DFT results

We ran DFT-r2SCAN on the (013) surface of BaAuSi (Immm) and found that its specific surface energy is 0.75 J/m^2.
We ran DFT-r2SCAN on the (211) facet of Ir3Ge7-type Mo<sub>3</sub>Sb<sub>7</sub> and found that its specific surface energy is 0.93 J/m^2.